Computed values

formula, symmetry, experiment, functional, remark, net magnetic moment μ [μB per atom]
V2S3Te, P3m1, -, r2SCAN+rVV10+SOC, -, 0.39
D022 Mn3Ge, -, "saturation moment per atom 0.23 μB (D0_22, 298 K, composition Mn3.4Ge)", r2SCAN+SOC, not the ground state; doubtful, 2.25